Calculated properties

AlSb (F-43m), H on Sb's site / r2SCAN+rVV10 with HSE06 band edges / most positive stable charge state 2 e / minimum stable charge state -2 e
zinc-blende indium phosphide, Ti interstitial defect (Ti_i) / DD-RSH-CAM (remark: a lower state may be missing; a charge may not be stable; a further charge may be stable; this method missed its lab check) / most positive stable charge state 4 e
c-boron nitride, O interstitial defect (O_i) / DD-RSH-CAM (remark: a lower state may be missing; this method missed its lab check) / most positive stable charge state 1 e / minimum stable charge state -2 e
m-hafnium oxide, B at the O position (B_O), Wyckoff 4e, neighbour shell 3 × Hf + 1 × O, d_avg = 2.19 Å / r2SCAN with HSE06 band edges (remark: a further charge may be stable) / most positive stable charge state 5 e / minimum stable charge state -3 e
bixbyite In2O3 (Ia-3), interstitial Na / HSE06 (remark: a lower state may be missing; this method missed its lab check) / most positive stable charge state 1 e / minimum stable charge state 0.00 e
Cu2O (Pn-3m), Ga on Cu's site / HSE06 (remark: a further charge may be stable) / most positive stable charge state 1 e / minimum stable charge state 0.00 e
t-tellurium, F interstitial defect (F_i) / DD-RSH-CAM (remark: a lower state may be missing; this method missed its lab check) / most positive stable charge state 1 e / minimum stable charge state -1 e
InAl7N8 (Cm), Zn on Al's site, an ordered alloy, on the 4b site with 4 N neighbours at a mean 1.90 Å / r2SCAN with HSE06 band edges (remark: a further charge may be stable; this method missed its lab check) / most positive stable charge state 0.00 e / minimum stable charge state -1 e